Calculated properties

crystal	system	theory	remark	FM slab spin moment difference, coated minus uncoated [μB per molecule]
pristine Ni(111)	ordered monolayer of the thiol C12H26S (R-SH → RS* + ½ H2, R = dodecyl), 3.85 molecules per nm², 1 per cell	BEEF-vdW on rev-vdW-DF2 geometries	not checked against measurements; uncertain by about 0.2 μB	-0.4